First-principles data

According to PBEsol, for the best-conducting or the mean polarisation, tetragonal Zr₆Sn₂O (#128) (wavelength: 555, thickness: 200) (remark: above a zero of ε1 at 0.44 eV that is too damped to count) has an energy ħω_pl of the lowest plasma resonance (highest-conductivity or mean polarisation) of 15.78 eV.